Relaxed structures from a DFT study of the reaction PCl3(g) → PCl2* + Cl* (dissociative adsorption; PCl2 goes to the Si adatom and Cl to the Si rest atom) at an adatom and the nearest rest atom (bare Si and bare Si) on clean Si(111)-2×2 with adatoms

They can include metastable forms and reference structures, such as a clean host or a free molecule. Learned potentials proposed many of the starting structures, and made any amorphous part.

A slab (Cl3H12PSi99), relaxed in r2SCAN+rVV10 with the first 36 atoms held:
115
Lattice="13.3149 0 0 6.6575 11.5311 0 0 0 32.5" pbc="T T F"
H 0 0 6
H 6.657 0 6
H 3.329 1.922 6
H 9.986 1.922 6
H 6.658 3.844 6
H 13.315 3.844 6
H 3.329 5.766 6
H 9.986 5.766 6
H 6.657 7.687 6
H 13.315 7.687 6
H 9.986 9.609 6
H 16.644 9.609 6
Si 0 0 7.49
Si 6.657 0 7.49
Si 3.329 1.922 7.49
Si 9.986 1.922 7.49
Si 6.658 3.844 7.49
Si 13.315 3.844 7.49
Si 3.329 5.766 7.49
Si 9.986 5.766 7.49
Si 6.657 7.687 7.49
Si 13.315 7.687 7.49
Si 9.986 9.609 7.49
Si 16.644 9.609 7.49
Si 2.219 0 8.275
Si 8.877 0 8.275
Si 5.548 1.922 8.275
Si 12.205 1.922 8.275
Si 2.219 3.844 8.275
Si 8.877 3.844 8.275
Si 5.548 5.766 8.275
Si 12.205 5.766 8.275
Si 8.877 7.687 8.275
Si 15.534 7.687 8.275
Si 5.548 9.609 8.275
Si 12.205 9.609 8.275
Si 2.212 0.006 10.635
Si 5.547 1.923 10.589
Si 12.212 1.922 10.637
Si 2.215 3.838 10.638
Si 8.875 3.853 10.635
Si 5.555 5.766 10.638
Si 12.206 5.765 10.589
Si 8.874 7.682 10.637
Si 15.532 7.692 10.636
Si 5.548 9.608 10.589
Si 12.212 9.609 10.636
Si 15.531 11.525 10.636
Si 4.446 0.021 11.389
Si 7.745 1.925 11.389
Si 4.45 3.823 11.397
Si 11.108 3.864 11.396
Si 14.401 5.766 11.398
Si 4.45 7.708 11.398
Si 11.109 7.666 11.395
Si 7.743 9.609 11.396
Si 17.765 11.509 11.395
Si 1.108 1.922 11.459
Si 7.768 5.767 11.459
Si 14.426 9.607 11.454
Si 4.468 0.063 13.739
Si 7.697 1.928 13.739
Si 11.134 3.909 13.75
Si 11.136 7.619 13.748
Si 7.691 9.609 13.75
Si 17.792 11.462 13.748
Si 14.421 1.922 13.834
Si 4.477 3.777 13.751
Si 7.768 5.769 13.834
Si 14.348 5.767 13.753
Si 17.79 7.754 13.753
Si 14.428 9.604 13.826
Si 9.991 1.92 14.179
Si 3.329 5.765 14.181
Si 9.986 9.604 14.179
Si 13.318 11.525 14.616
Si 0.003 0.006 14.657
Si 3.318 1.919 14.652
Si 13.319 3.838 14.66
Si 6.665 3.851 14.652
Si 9.979 5.766 14.657
Si 6.661 7.681 14.66
Si 13.319 7.696 14.663
Si 16.634 9.61 14.663
Si 9.975 1.921 16.451
Si 16.638 5.776 16.456
Si 9.993 9.618 16.451
Si 6.598 0.103 16.993
Si 3.446 1.923 17.054
Si 6.598 3.743 17.054
Si 13.238 3.972 17.064
Si 10.134 5.769 17.059
Si 13.24 7.568 17.069
Si 6.585 7.819 17.064
Si 16.785 9.614 17.069
Si 19.896 11.405 17.059
Si 8.922 0.094 17.593
Si 12.092 1.921 17.57
Si 8.938 3.752 17.581
Si 15.584 3.947 17.582
Si 5.433 5.774 17.582
Si 15.585 7.599 17.585
Si 8.934 7.785 17.57
Si 12.101 9.617 17.593
Si 8.926 11.432 17.581
Si 5.559 1.903 18.074
Si 12.203 5.769 18.18
Si 18.861 9.613 18.18
Si 9.981 1.926 18.861
Si 16.64 5.771 18.863
Si 9.985 9.616 18.861
P 6.534 0.212 20.338
Cl 4.701 0.217 21.304
Cl 7.447 1.802 21.305
Cl 14.105 10.16 21.408

A slab (Cl3H12PSi99), relaxed in r2SCAN+rVV10 with the first 36 atoms held:
115
Lattice="13.3149 0 0 6.6575 11.5311 0 0 0 32.5" pbc="T T F"
H 0 0 6
H 6.657 0 6
H 3.329 1.922 6
H 9.986 1.922 6
H 6.658 3.844 6
H 13.315 3.844 6
H 3.329 5.766 6
H 9.986 5.766 6
H 6.657 7.687 6
H 13.315 7.687 6
H 9.986 9.609 6
H 16.644 9.609 6
Si 0 0 7.49
Si 6.657 0 7.49
Si 3.329 1.922 7.49
Si 9.986 1.922 7.49
Si 6.658 3.844 7.49
Si 13.315 3.844 7.49
Si 3.329 5.766 7.49
Si 9.986 5.766 7.49
Si 6.657 7.687 7.49
Si 13.315 7.687 7.49
Si 9.986 9.609 7.49
Si 16.644 9.609 7.49
Si 2.219 0 8.275
Si 8.877 0 8.275
Si 5.548 1.922 8.275
Si 12.205 1.922 8.275
Si 2.219 3.844 8.275
Si 8.877 3.844 8.275
Si 5.548 5.766 8.275
Si 12.205 5.766 8.275
Si 8.877 7.687 8.275
Si 15.534 7.687 8.275
Si 5.548 9.609 8.275
Si 12.205 9.609 8.275
Si 2.215 0.006 10.637
Si 5.547 1.922 10.588
Si 12.214 1.92 10.636
Si 2.215 3.837 10.638
Si 8.873 3.85 10.637
Si 5.554 5.766 10.636
Si 12.206 5.765 10.588
Si 8.873 7.682 10.637
Si 15.53 7.694 10.638
Si 5.547 9.608 10.588
Si 12.214 9.612 10.636
Si 15.53 11.525 10.637
Si 4.45 0.022 11.395
Si 7.742 1.922 11.395
Si 4.45 3.823 11.396
Si 11.11 3.862 11.39
Si 14.401 5.766 11.397
Si 4.45 7.708 11.396
Si 11.11 7.669 11.389
Si 7.742 9.609 11.395
Si 17.765 11.509 11.394
Si 1.11 1.922 11.462
Si 7.765 5.766 11.458
Si 14.425 9.61 11.462
Si 4.475 0.067 13.747
Si 7.689 1.923 13.747
Si 4.476 3.778 13.748
Si 11.135 3.904 13.74
Si 11.136 7.626 13.739
Si 4.476 7.753 13.749
Si 7.689 9.609 13.747
Si 17.791 11.464 13.746
Si 1.109 1.921 13.839
Si 7.763 5.766 13.835
Si 14.348 5.766 13.75
Si 14.424 9.611 13.839
Si 9.984 1.919 14.174
Si 3.329 5.765 14.178
Si 9.984 9.61 14.175
Si 9.982 5.766 14.632
Si 13.317 0.006 14.658
Si 3.322 1.922 14.659
Si 6.66 3.85 14.661
Si 13.316 3.838 14.657
Si 6.66 7.682 14.661
Si 13.317 7.694 14.657
Si 16.637 9.609 14.659
Si 13.316 11.527 14.658
Si 9.979 1.937 16.446
Si 9.98 9.61 16.446
Si 16.64 5.771 16.452
Si 10.121 5.77 17.017
Si 6.578 0.132 17.062
Si 3.476 1.924 17.063
Si 6.579 3.721 17.065
Si 13.242 3.966 17.062
Si 13.241 7.571 17.061
Si 6.58 7.816 17.065
Si 16.79 9.614 17.063
Si 19.89 11.404 17.061
Si 8.926 0.101 17.567
Si 12.088 1.924 17.577
Si 8.926 3.761 17.578
Si 2.274 3.942 17.578
Si 5.438 5.768 17.58
Si 15.588 7.596 17.578
Si 8.928 7.778 17.578
Si 12.089 9.612 17.576
Si 8.924 11.438 17.568
Si 12.185 5.769 18.145
Si 5.546 1.926 18.188
Si 18.861 9.61 18.188
Si 9.981 1.93 18.851
Si 3.332 5.768 18.857
Si 9.981 9.606 18.852
P 9.685 5.77 20.4
Cl 7.644 5.757 20.844
Cl 10.321 4.199 21.583
Cl 10.303 7.34 21.593

A slab (Cl3H12PSi99), relaxed in r2SCAN+rVV10 with the first 36 atoms held:
115
Lattice="13.3149 0 0 6.6575 11.5311 0 0 0 32.5" pbc="T T F"
H 0 0 6
H 6.657 0 6
H 3.329 1.922 6
H 9.986 1.922 6
H 6.658 3.844 6
H 13.315 3.844 6
H 3.329 5.766 6
H 9.986 5.766 6
H 6.657 7.687 6
H 13.315 7.687 6
H 9.986 9.609 6
H 16.644 9.609 6
Si 0 0 7.49
Si 6.657 0 7.49
Si 3.329 1.922 7.49
Si 9.986 1.922 7.49
Si 6.658 3.844 7.49
Si 13.315 3.844 7.49
Si 3.329 5.766 7.49
Si 9.986 5.766 7.49
Si 6.657 7.687 7.49
Si 13.315 7.687 7.49
Si 9.986 9.609 7.49
Si 16.644 9.609 7.49
Si 2.219 0 8.275
Si 8.877 0 8.275
Si 5.548 1.922 8.275
Si 12.205 1.922 8.275
Si 2.219 3.844 8.275
Si 8.877 3.844 8.275
Si 5.548 5.766 8.275
Si 12.205 5.766 8.275
Si 8.877 7.687 8.275
Si 15.534 7.687 8.275
Si 5.548 9.609 8.275
Si 12.205 9.609 8.275
Si 2.216 0.007 10.637
Si 5.549 1.923 10.589
Si 12.212 1.921 10.636
Si 2.216 3.837 10.638
Si 8.873 3.85 10.637
Si 5.556 5.766 10.637
Si 12.207 5.765 10.589
Si 8.873 7.681 10.637
Si 15.531 7.693 10.636
Si 5.548 9.609 10.588
Si 12.213 9.609 10.637
Si 15.53 11.525 10.637
Si 4.451 0.022 11.393
Si 7.743 1.922 11.396
Si 4.451 3.823 11.396
Si 11.108 3.864 11.394
Si 14.402 5.765 11.395
Si 4.45 7.708 11.394
Si 11.109 7.666 11.393
Si 7.743 9.609 11.393
Si 17.765 11.51 11.394
Si 14.423 1.922 11.458
Si 7.767 5.765 11.46
Si 14.425 9.608 11.46
Si 4.477 0.067 13.746
Si 4.477 3.778 13.749
Si 11.135 3.909 13.747
Si 14.349 5.766 13.748
Si 11.135 7.62 13.745
Si 4.476 7.753 13.747
Si 7.69 9.609 13.745
Si 17.791 11.463 13.746
Si 7.691 1.922 13.75
Si 14.421 1.923 13.832
Si 7.767 5.765 13.837
Si 14.425 9.608 13.835
Si 9.988 1.92 14.176
Si 3.33 5.765 14.179
Si 9.986 9.608 14.168
Si 3.318 1.922 14.65
Si 0.003 0.005 14.653
Si 6.661 3.849 14.662
Si 13.318 3.839 14.657
Si 9.98 5.765 14.654
Si 6.66 7.682 14.655
Si 13.318 7.692 14.657
Si 16.637 9.608 14.657
Si 13.32 11.524 14.653
Si 9.989 9.625 16.44
Si 9.982 1.933 16.45
Si 3.332 5.773 16.452
Si 3.462 1.927 17.047
Si 6.586 0.122 17.053
Si 6.583 3.722 17.063
Si 13.24 3.974 17.06
Si 10.129 5.773 17.055
Si 13.239 7.562 17.06
Si 6.585 7.815 17.057
Si 16.789 9.613 17.061
Si 19.896 11.406 17.055
Si 8.932 0.1 17.575
Si 12.097 1.924 17.571
Si 8.929 3.757 17.577
Si 15.587 3.945 17.572
Si 5.442 5.768 17.586
Si 15.588 7.596 17.576
Si 8.934 7.793 17.554
Si 12.095 9.61 17.572
Si 8.926 11.442 17.569
Si 5.534 1.914 18.149
Si 12.198 5.768 18.178
Si 5.549 9.61 18.176
Si 9.982 9.611 18.847
Si 9.993 1.926 18.855
Si 3.331 5.768 18.858
Cl 8.132 6.301 20.567
Cl 6.951 3.402 20.989
P 8.556 4.547 21.579
Cl 7.996 5.076 23.484
